Simulation summary

HSE06 on r²SCAN geometries gives an O atom (bonded to 3 In; 3.92 Å from the defect) at interstitial H (charge -1; as H on metal; nearest metals Ga at 1.7 Å, In at 1.9 Å, Ga at 3.0 Å, In at 3.2 Å and In at 3.4 Å) in amorphous In-Ga oxide (In:Ga = 2:1) (remark: such values missed their lab check; a learned potential made the glass; the structure isn't a minimum in HSE06; usually not the lowest form at this charge) a quadrupole coupling C_Q of ¹⁷O of 2.85 MHz.
r2SCAN gives an O atom (bonded to 1 In, 1 Ga and 2 Zn; to 1 Ga and 3 Zn without the defect; 2.51 Å from the defect) at interstitial H (charge -1; as H on metal; nearest metals Ga at 1.7 Å, Zn at 1.7 Å, Zn at 2.7 Å, Ga at 3.3 Å and Ga at 3.3 Å) in am-InGaZnO4 (remark: such values missed their lab check; a learned potential made the glass; usually not the lowest form at this charge; includes a lasting rearrangement of the glass) a quadrupole coupling C_Q of ¹⁷O of -1.89 MHz and a field-gradient asymmetry η of 0.70.
HSE06 on r²SCAN geometries gives an O atom (of a hydroxyl; neighbours In at 2.23 Å (which has 7 O), In at 2.24 Å (6 O), In at 2.52 Å (5 O); H at 0.967 Å; 0.97 Å from the defect) at interstitial H (charge -1; as a hydroxyl; nearest metals In at 2.5 Å, In at 2.7 Å, In at 2.9 Å, In at 2.9 Å and In at 3.1 Å) in am-In2O3 (remark: such values missed their lab check; a learned potential made the glass; the structure isn't a minimum in HSE06; it may ionize in a larger cell; metals trap two of the electrons, and in HSE06 such forms are almost never as stable as charge +1) a quadrupole coupling C_Q of ¹⁷O of -6.87 MHz and a field-gradient asymmetry η of 0.42.
LAK on r²SCAN geometries gives an O atom (bonded to 1 Ga and 2 Zn; 3.86 Å from the defect) at an O vacancy with one H 2.0 Å away (charge -1; as H on metal; the missing O was bonded to 2 Ga and 2 Zn; the metals nearest to the vacant site are Ga at 1.5 Å, Zn at 1.6 Å, Ga at 2.0 Å, Zn at 2.7 Å and Zn at 2.8 Å) in amorphous Ga-Zn mixed oxide with a molar Ga-to-Zn ratio of 2:1 (remark: such values missed their lab check; a learned potential made the glass; metals trap two of the electrons) a quadrupole coupling C_Q of ¹⁷O of 4.89 MHz.